Calculated properties

| Compound | Method | Remark | Adsorption free energy in the harmonic approximation at 200 °C and 10 Pa [eV] | Adsorption free energy in the harmonic approximation at 300 °C and 10 Pa [eV] | Adsorption free energy in the harmonic approximation at 400 °C and 10 Pa [eV] |
|---|---|---|---|---|---|
| N2 on Mo(321) | rev-vdW-DF2 | this method missed its lab check on binding energies | -0.70 | -0.45 | -0.20 |